Simulation summary

compound, symmetry, system, theory, result
NbPtSe2Te2, P3m1, -, rev-vdW-DF2, density of states within about 0.2 eV of the Fermi level 0.544 states/eV per atom
IrPtAl2, P4/mmm, -, WC, density of states within about 0.2 eV of the Fermi level 0.241 states/eV per atom; mean Fermi velocity 8.304 10⁵ m/s
cubic MgAg2In, "Fm-3m, #225", on the lattice of LiAg2In, DFT-LDA, density of states within about 0.2 eV of the Fermi level 0.193 states/eV per atom; mean Fermi velocity 14.58 10⁵ m/s
WC-type NbN, -, at 3 GPa, DFT (PBE), density of states within about 0.2 eV of the Fermi level 0.114 states/eV per atom
Pd, -, -, MS2, density of states within about 0.2 eV of the Fermi level 1.926 states/eV per atom; mean Fermi velocity 3.090 10⁵ m/s
cubic ordered Ta0.5Nb0.5Co2, "F-43m, #216", +2% uniaxial strain along [001], DFT (PBE), "density of states within about 0.2 eV of the Fermi level 1.533 states/eV per atom; spin polarisation near the Fermi level -12.65 %; largest spin moment on one atom 0.274 μB; energy relative to the unstrained cell 3.867 meV/atom; uniaxial stress, positive in tension 4.931 GPa"
Y2Zr3Al3, Amm2, -, DFT (PBE), density of states within about 0.2 eV of the Fermi level 0.843 states/eV per atom
ScTaAl2, Pmn21, +1% biaxial strain in the (001) plane, LAK, density of states within about 0.2 eV of the Fermi level 0.525 states/eV per atom